Calculated properties

Calculations on AgPbSeF (space group P4/nmm, No. 129) with PET-MAD-S 1.6 (machine-learned potential) yield a V/N of 20.3 Å^3/atom.